First-principles data

Within PBEsol on HSE06 geometries, Fe_{i} in alpha-Al2O3 (charge +3, spin 1/2, about Ci symmetry, nucleus: Al with 6 O at 1.80 to 2.10 Å, 2.85 Å from the atom with the most spin, mean of 2 alike, the higher in isotropic coupling's size of 2 such) (remark: the isotropic part lacks core polarization) is found to have an a_iso(²⁷Al) of 9.51 MHz and a ²⁷Al dipolar hyperfine coupling b (A_∥ = a_iso + 2b) of 1.42 MHz.
Within r2SCAN on HSE06 geometries, P_{Al} in wurtzite AlN in P63mc (charge -1, spin 1/2, about Cs symmetry, nucleus: Al with 4 N at 1.82 to 1.91 Å, 3.5 Å from the atom with the most spin, mean of 2 alike) (remark: this charge is never the stable one; the isotropic part lacks core polarization) is found to have an a_iso(²⁷Al) of -8.04 MHz and a ²⁷Al dipolar hyperfine coupling b (A_∥ = a_iso + 2b) of -0.42 MHz.